First-principles data

InP, V_P-mediated N_P diffusion, path: the lowest for long-range travel, charge +1
functional: HSE06
migration energy barrier: 2.64 eV

MoF6(ads) on hex. MoSi2(10-11) (Si-term.)
functional: optB88-vdW//rev-vdW-DF2
remark: the same calculation in rev-vdW-DF2 missed its lab check; the surface itself rearranges
E_ads (negative if bound): -2.14 eV
formation energy with Mo(s), HF(g) and H2(g) as reference states: -4.01 eV